First-principles data

1. Cu6BiSbTe8 (space group Amm2): MACE-MPA-0 (machine-learned potential) modulus of rigidity (Hill average) 9.71 GPa, isotropic Young's modulus in the Voigt–Reuss–Hill (VRH) scheme 27.05 GPa, ω_max(Γ) of the simulation cell 165.5 cm-1, formation energy referenced to the I-42m phases of Cu3BiTe4 and Cu3SbTe4 0.814 meV per atom, isotropic Poisson ratio (VRH) 0.393, polycrystalline longitudinal sound velocity 2.984 km s⁻¹
2. alpha-tin monoxide, atomically thin sheet, 3-layer slab: DFT-LDA electron affinity (EA) 4.02 eV; vs lab value: SnO (P4/nmm): electron affinity 3.8 eV (printed film about 4 nm thick, UPS)
3. Y5Sn3 (space group I4/mcm): r²SCAN cell parameter a 12.01 Å, unit-cell edge length c 6.252 Å, crystallographic density D_x 5.894 g/cm³, ⟨d_NN⟩ 3.152 Å, closest atom–atom distance 3.126 Å
4. ordered In0.125Ga0.25Al0.625N (space group P3m1), neutral Ga on the In site, pure-element reservoirs, 64-atom supercell: r2SCAN+D4 (remark: doubtful: it includes the strain energy of another functional's geometry) energy of formation -1.84 eV
5. YRh2Sn (space group I4/mmm), Ga substituting for Sn, 1 in 8: OFR2 electronic density of states near the Fermi level (within about 0.4 eV) 0.423 states/eV per atom
6. EuHg (space group Pm-3m), neutral Hg on the Eu site, 32-atom supercell: r²SCAN DOS spin polarization near E_F 69.54 %, net μ_spin per cell 107.7 Bohr magnetons, max. atomic spin moment m_s 6.971 Bohr magnetons
7. Sr3YZn4 (space group P4/mmm), neutral Zn vacancy (5-fold site), 32-atom cell, from the pure elements: AM05 (remark: doubtful: it includes the strain energy of another functional's geometry) energy of formation 1.13 eV
8. ordered TaW0.75Mo0.25 (space group Pmmm), neutral Ta-site vacancy (next to 8 W), pure-element reservoirs, 32-atom supercell: GGA-PBEsol energy of formation 5.04 eV
9. Sc4Cu3Ag3 (space group Amm2): r²SCAN cell volume per atom 17.5 Å³ per atom
10. Ta4Pt5Zn (space group P4/mmm), (101) face, 8.3 Å thick layer: r²SCAN calculated energy gap 0.00 eV
11. Y3Sc2 (space group C2/c), (001) surface, 12.4 Å film: N12 calculated energy gap 0.00 eV
12. Ba3Fe2PbO9 (space group P-3m1): LAK magnetic moment per atom 0.53 μB per atom
13. Mg3Mn2SnBr18 (space group P-1): PBEsol+DMFT largest paramagnetic-state d-shell local moment at long times 3.451 Bohr magnetons, maximum instantaneous local moment of a d shell 3.648 Bohr magnetons
14. Ca3Y (space group P4/nmm), (110) face, 8.0 Å thick layer: HSE calculated energy gap 0.00 eV
15. ordered GeS1.5Se0.5 (space group Cm), I at the Se position, 1 out of 6: PBEsol+D3(BJ) (remark: doubtful: the moment doesn't fit the electron count, so bands are partly filled on this k-mesh) net μ_spin per cell 0.790 Bohr magnetons, max. atomic spin moment m_s 0.169 Bohr magnetons
16. TaPtCuZn (space group F-43m), (110) face, 17.4 Å thick layer: r²SCAN electronic density of states near the Fermi level (within about 0.2 eV) 0.517 states/eV per atom
17. ordered Rb0.5K0.5CdAs (space group P-3m1), neutral Rb-site vacancy, 24-atom supercell: HSE calculated maximum bandgap in the neighbourhood of the Fermi energy 0.521 eV, calculated E_gap (HOMO-LUMO) 0.000 eV
18. Zr4RuAlC2 (space group P-6m2), (11-20) face, 8.1 Å thick layer: r2SCAN+SOC (remark: doubtful: it includes the strain energy of another functional's geometry) surface formation energy 1.97 J/m2
19. In3Al3P5Sb (space group Cm), neutral Li at an interstitial site, 36-atom supercell: HSE calculated maximum bandgap in the neighbourhood of the Fermi energy 1.449 eV, calculated E_gap (HOMO-LUMO) 0.000 eV
20. Pd13Al9 (space group P-3m1), Sn at the Al position (site 1 of 3), 1 out of 18: r²SCAN cell parameter a 8.388 Å, unit-cell edge length c 5.421 Å, ⟨d⟩ from the doped site to its 8 NNs 2.720 Å, volumetric strain based on volume per atom 1.024 %
21. gamma2-Mn5Al8 (space group R3m), Na at the Mn position (next to 3 Al and 9 Mn), 1 out of 10: r²SCAN electronic density of states near the Fermi level (within about 0.4 eV) 0.499 states/eV per atom, DOS spin polarization near E_F -32.21 %, max. atomic spin moment m_s 3.294 Bohr magnetons
22. Sc2BiSe (space group R-3m), (10-10) surface, 6.9 Å film: HSE calculated energy gap 0.00 eV
23. FeCo2 (space group R3m), neutral Fe vacancy (6-fold site), 24-atom cell: HSE electronic density of states near the Fermi level (within about 0.4 eV) 0.278 states/eV per atom, DOS spin polarization near E_F -27.47 %, net μ_spin per cell 51.97 Bohr magnetons, max. atomic spin moment m_s 3.262 Bohr magnetons
24. CuInSn (space group P4/nmm): N12 electronic density of states near the Fermi level (within about 0.2 eV) 0.387 states/eV per atom
25. Ti2SnO6 (space group P-31m): HSE cell parameter a 4.996 Å, unit-cell edge length c 4.440 Å, crystallographic density D_x 5.370 g/cm³, ⟨d_NN⟩ 1.958 Å, closest atom–atom distance 1.943 Å
26. RbRuCl6 (space group R-3m), F at the Cl position, 1 out of 24: optB88-vdW net μ_spin per cell 0.000 Bohr magnetons, max. atomic spin moment m_s 1.817 Bohr magnetons
27. Ag2GeTe3 (space group Cmc2_1): PET-OMat-S (machine-learned potential) modulus of rigidity (Hill average) 11.68 GPa, isotropic Young's modulus in the Voigt–Reuss–Hill (VRH) scheme 31.85 GPa, isotropic Poisson ratio (VRH) 0.364, polycrystalline longitudinal sound velocity 3.080 km s⁻¹, transverse wave speed c_T in a polycrystalline solid 1.425 km s⁻¹, Debye characteristic temperature from elastic data 150.1 K
28. Ti2CuSn (space group P4/mmm), neutral Sn-site vacancy, pure-element reservoirs, 32-atom supercell: MACE-MPA-0 (machine-learned potential) energy of formation 2.90 eV
29. Ta5W (space group P4/mmm), (110) face, 6.9 Å thick layer: GGA-PBEsol surface formation energy 2.79 J/m2
30. V2MoFe (space group Fm-3m), (110) face, 8.3 Å thick layer: GGA-PBEsol calculated energy gap 0.00 eV
31. FePd8 (space group I4/mmm), (100) face, 8.2 Å thick layer: HSE magnetic moment per atom 0.76 μB per atom
32. SrLaZn2Si2 (space group P-3m1), (11-20) face, 4.2 Å thick layer: HSE electronic density of states near the Fermi level (within about 0.2 eV) 0.879 states/eV per atom